First-principles data

transition state of the gas-phase protolysis Ir(hfac)(CO)2 + N2H4 → Ir(NH2NH)(CO)2 + Hhfac, singlet path, step 1 of 2; Hhfac: hexafluoroacetylacetone (enol), hfac: hexafluoroacetylacetonate
functional: ωB97X-D3(BJ)
absolute frequency of the imaginary mode: 66 cm-1
overall charge on the first reactant's atoms by Hirshfeld (stockholder) partitioning: -0.44 e

TS of the ligand exchange AlH(C₂H₅)₂(g) + SiH₄(g) → AlH₂(C₂H₅)(g) + SiH₃CH₂CH₃(g), on the singlet potential energy surface
functional: ωB97X-D3(BJ)
absolute frequency of the imaginary mode: 369 cm-1
internuclear distance R(Al–Si) of the additional bond between the two reactant fragments: 2.61 Å
Al–Si Mayer BO (additional inter-reactant bond): 0.33
overall charge on the first reactant's atoms by Hirshfeld (stockholder) partitioning: 0.05 e

the transition state of the gas-phase ligand exchange Hf(N(CH3)2)3Cp + Si2H6 → HfH(N(CH3)2)2Cp + CH3N(CH3)SiH2SiH3, singlet path
functional: ωB97X-D3(BJ)
absolute frequency of the imaginary mode: 103 cm-1
internuclear distance R(Hf–Si) of the additional bond between the two reactant fragments: 3.32 Å
Hf–Si Mayer BO (additional inter-reactant bond): 0.13
overall charge on the first reactant's atoms by Hirshfeld (stockholder) partitioning: 0.11 e

TS of the ligand exchange GaF₃(g) + SiH₂I₂(g) → GaF₂I(g) + SiH₂FI(g), on the singlet potential energy surface
functional: ωB97X-D3(BJ)
absolute frequency of the imaginary mode: 137 cm-1
overall charge on the first reactant's atoms by Hirshfeld (stockholder) partitioning: -0.16 e

transition state for conversion of IrHF₅ and H₂ into IrH₂F₄ and HF by homogeneous vapor-phase protonolysis, doublet (S = 1/2) path, step 1 of 2
functional: ωB97X-D3(BJ)
absolute frequency of the imaginary mode: 1715 cm-1
overall charge on the first reactant's atoms by Hirshfeld (stockholder) partitioning: -0.16 e
sum of atomic spin populations over the first reactant: 0.57

the transition state of the gas-phase oxidative addition Co(CH2CHCH2)(CO)2 + HI → CoH(CH2CHCH2)I(CO)2, singlet path, step 2 of 2
functional: ωB97X-D3(BJ)
absolute frequency of the imaginary mode: 110 cm-1
overall charge on the first reactant's atoms by Hirshfeld (stockholder) partitioning: 0.09 e

transition state of the gas-phase addition WOF4 + SiH3N(CH3)2 → W(N(CH3)2)(SiH3O)F4, on the singlet potential energy surface
functional: ωB97X-D3(BJ)
absolute frequency of the imaginary mode: 123 cm-1
overall charge on the first reactant's atoms by Hirshfeld (stockholder) partitioning: -0.05 e